Calculated properties

Fe₂V₄Zr₃ (P1̄) | r2SCAN | states at the Fermi level per eV per atom of its element (Zr 4d): 0.56 | states at the Fermi level per eV per atom of its element (V 3d): 0.89 | states at the Fermi level per eV per atom of its element (Fe 3d): 0.43